DFT (r2SCAN) predicts that a neutral missing Si atom (Va_Si) (next to 4 Si and 8 Ti) in V2Ti3ZrSi6 (#6) (24-atom cell, from the pure elements) has an E_form of 1.73 eV.
DFT (r2SCAN) predicts that Sc-site Zr (ZrSc) in Sc2Se (#194) (1 in 16) has an energy of substitution of 0.18 eV.
MS0 predicts that the (110) surface of CsYHgSe3 (Cmcm) (12.2 Å film) has a valence band maximum below the vacuum level of 5.23 eV.
DFT (r2SCAN) gives a neutral Se-on-Te antisite defect (SeTe) in Y2TeSe (#99) (32-atom cell) an electronic density of states near the Fermi level (within about 0.4 eV) of 0.490 states/eV per atom.
DFT (r2SCAN) gives a (001) slab of SnCu3 (about 10 Å thick, with Al for the outermost Sn) (remark: doubtful) an electronic density of states near the Fermi level (within about 0.2 eV) of 0.321 states/eV per atom.
DFT (r2SCAN) gives GaAuZr (#216) a direction-averaged hole mass m_h (harmonic mean) of 0.557 m_e.
DFT-LDA gives a neutral Al-on-Ni antisite defect (AlNi) in Al2Au3NiZr2 (#156) (32-atom cell) an electronic density of states near the Fermi level (within about 0.4 eV) of 0.469 states/eV per atom.
r2SCAN+rVV10 predicts that a sheet of Mo2S2SeTe (remark: doubtful) has a CBM depth below vacuum of 3.67 eV.
AM05 gives V7Mo2 (C2/m) an electronic density of states near the Fermi level (within about 0.2 eV) of 1.346 states/eV per atom.
DFT (r2SCAN) gives Al2La4O (#139) a formation energy per atom of -1.05 eV per atom.
M11-L gives CrNb3 (#225) an electronic density of states near the Fermi level (within about 0.4 eV) of 1.292 states/eV per atom.
DFT (r2SCAN) gives Hg2Ag4SeSI4 (#8) (remark: doubtful: two programs disagree under PBEsol) a direction-averaged hole mass m_h (harmonic mean) of 1.835 m_e.
DFT-LDA predicts that Ga6Ni2Co (#164) has a calculated electronic band gap of 0.00 eV.
MS-B86bl gives Pd2Ru6Cr (#71) a calculated electronic band gap of 0.00 eV.
SCAN+rVV10 gives Pt-site Al (AlPt) (11-fold site) in Pt2Si (#157) (1 in 18) (remark: doubtful: it includes the strain energy of another functional's geometry) an energy of substitution of -0.16 eV.
DFT (r2SCAN) predicts that the (0 1 0) face of CdPb2SeTe2 (#44) (9.3 Å film) has a specific surface energy of 0.23 J m⁻².
DFT (r2SCAN) gives Pb4SeTeS2 (#65) (remark: doubtful: the cell and its end members may not have kept one structure) a ΔE_mix vs. Cmmm Pb4SeTe3 and Cmmm Pb4SeS3 of 40.77 meV atom⁻¹.
MACE-MPA-0+D3(BJ) (machine-learned potential) gives a 2D sheet of ZnSr2O2I2 (#139) (2 layers) a cleavage energy of 0.34 J m⁻².
MACE-MPA-0 (machine-learned potential) gives HgCdMgTe3 (#8) a bulk modulus B of 34 GPa.
DFT (PBEsol) predicts that Ba2CP2Br2 (#12) has a direction-averaged hole mass m_h (harmonic mean) of 0.775 m_e, a G_Hill of 6.59 GPa, an E_VRH of 18.36 GPa, a highest Γ-point phonon frequency of the simulation cell of 1291 1/cm, a ν_VRH of 0.392 and a longitudinal acoustic velocity (polycrystalline average) of 3.131 km s⁻¹.
hybrid DFT (HSE06) gives the (010) surface of V4Ni2P3 (Amm2) (10.5 Å film) a calculated electronic band gap of 0.00 eV.
DFT (PBEsol) gives Ir substituting for Ca in CaV2O5 (P21/m) (1 in 4) (remark: doubtful: it relaxed to a cell whose proportions differ from the given one's by over 8%) an energy of substitution of 7.77 eV.
GW (G0W0@r2SCAN) predicts that TlBr (#194) has a calculated largest eigenvalue gap in the neighborhood of the Fermi level of 3.386 eV and a calculated ε(lowest unoccupied) − ε(highest occupied) of 3.386 eV. In the lab, TlBr (Pm-3m) shows a band gap of 2.7 eV.
r2SCAN+rVV10 predicts that a neutral missing Te atom (Va_Te) (next to 1 Cr, 1 Sn and 2 V) in SnCrV3Te8 (#160) (26-atom cell) has an electronic density of states near the Fermi level (within about 0.4 eV) of 0.318 states/eV per atom, an electron spin polarization in an energy window around E_F of 76.04 %, a net spin magnetization integrated over the cell of 17.9 Bohr magnetons and a highest spin moment of any atom of 3.455 Bohr magnetons.
BEEF-vdW predicts that the (1 0 0) face of YLaBC2 (#107) (7.5 Å film) (remark: doubtful: it includes the strain energy of another functional's geometry) has a specific surface energy of 1.36 J m⁻².
DFT (PBEsol) predicts that P substituting for O (site 4 of 4) in CaCuW2O8 (P-1) (1 in 32) has a net spin magnetization integrated over the cell of 3 Bohr magnetons and a highest spin moment of any atom of 0.514 Bohr magnetons.
DFT (PBEsol) gives RhCrV3Ta (#6) an electronic density of states near the Fermi level (within about 0.4 eV) of 0.765 states/eV per atom and a ΔE_mix vs. Cmmm V4CrRh and Cmmm Ta4CrRh of 30.87 meV atom⁻¹.
MACE-MPA-0 (machine-learned potential) predicts that Zr-site Bi (BiZr) in ZrS (#109) (1 in 18) has an energy of substitution of 3.79 eV.
rVV10 predicts that a 2D sheet of Hf3S5Te (#157) (1 layer) has a formation energy per atom of -1.44 eV per atom.
HSE12s predicts that Al-site Hg (HgAl) in Al3Cu2Y (#191) (1 in 18) has an electronic density of states near the Fermi level (within about 0.4 eV) of 0.223 states/eV per atom.
r2SCAN+rVV10+SOC gives a 2D sheet of UO2F2 (#166) (3 layers) a calculated E_g (direct) of 2.177 eV.
hybrid DFT (HSE06) gives a neutral K interstitial (K_i) in NiK2Br5 (#107) (32-atom cell) (remark: doubtful: the run may have ended in a false, metastable or unconverged electronic or spin state) a calculated ε(lowest unoccupied) − ε(highest occupied) of 0.000 eV and a highest spin moment of any atom of 1.435 Bohr magnetons.